a lone Mo adatom on stepped Cu(111) at the B step (triangular microfacet) was studied in RPBE (remark: the same calculation in r2SCAN+rVV10 missed its lab check on barriers; the adatom is metastable, as it's lower once it enters or rearranges the surface), where its hopping activation energy on the upper side of the step, on the terrace equals 0.012 eV.
an isolated Sb adatom at the A-type step (square microfacet) of Ir(111) was studied in GGA-PBEsol (remark: the same calculation in r2SCAN+rVV10 missed its lab check on barriers), where its hopping activation energy on the upper side of the step, on the terrace equals 0.321 eV, its energy barrier for hops parallel to the step, at its lower edge equals 0.728 eV, its step-edge crossing barrier for a downward hop, referenced to the adatom at the upper edge equals 0.241 eV and its Ehrlich–Schwoebel barrier for hopping (step-descent saddle energy minus terrace saddle energy) equals -0.136 eV.
a single W adatom at an A step (with a square microfacet) of Zr(0001) was studied in GGA-PBEsol (remark: the same calculation in r2SCAN+rVV10 missed its lab check on barriers; the adatom is metastable, as it's lower once it enters or rearranges the surface; it may sink or react before it hops; a lower route may have been missed), where its hopping activation energy on the upper side of the step, on the terrace equals 0.399 eV.
Within RPBE, a lone Mn adatom on stepped Os(0001) at the B step (triangular microfacet) (remark: the same calculation in r2SCAN+rVV10 missed its lab check on barriers) is found to have a hopping activation energy on the upper side of the step, on the terrace of 0.208 eV, an energy barrier for hops parallel to the step, at its lower edge of 0.291 eV, a step-edge crossing barrier for a downward hop, referenced to the adatom at the upper edge of 0.488 eV and an Ehrlich–Schwoebel barrier for hopping (step-descent saddle energy minus terrace saddle energy) of 0.368 eV.
Within r²SCAN+rVV10, a lone Sb adatom on stepped Ru(0001) at the B step (triangular microfacet) (remark: this method missed its lab check on barriers; the slab's magnetism may be an artefact) is found to have a hopping activation energy on the upper side of the step, on the terrace of 0.248 eV, a step-edge crossing barrier for a downward hop, referenced to the adatom at the upper edge of 0.665 eV and an Ehrlich–Schwoebel barrier for hopping (step-descent saddle energy minus terrace saddle energy) of 0.513 eV.
a single Ti adatom at an A step (with a square microfacet) of Ag(111) was studied in RPBE (remark: the same calculation in r2SCAN+rVV10 missed its lab check on barriers; the adatom is metastable, as it's lower once it enters or rearranges the surface), where its hopping activation energy on the upper side of the step, on the terrace equals 0.035 eV, its energy barrier for hops parallel to the step, at its lower edge equals 0.272 eV, its step-edge crossing barrier for a downward hop, referenced to the adatom at the upper edge equals 0.560 eV, its Ehrlich–Schwoebel barrier for hopping (step-descent saddle energy minus terrace saddle energy) equals 0.592 eV, its downhill exchange barrier at the step, from the upper edge equals 0.036 eV and its E$_{ES}$ (exchange), descent saddle relative to terrace saddle equals 0.068 eV.